Calculated properties

monoclinic WPtS₃Se (Cm) by DFT (r2SCAN) -> electronic DOS in a window of about ±0.2 eV centered on the Fermi energy 0.504 states/eV per atom
monoclinic SnTeS₄ (P2/m) by rev-vdW-DF2 -> mean atomic volume 23.8 Å³ per atom
monoclinic K₃LuBr₆ (C2/m) by MACE-MPA-0+D3(BJ) (machine-learned potential) -> E_f -2.10 eV atom⁻¹
rhombohedral FePbF₆ (R3̄) by DFT (PBEsol) -> calculated bandgap 0.00 eV